DFT results

With DFT-r2SCAN, we obtain for LaSi2NbO8 (I-4m2) a calculated band gap of 2.66 eV.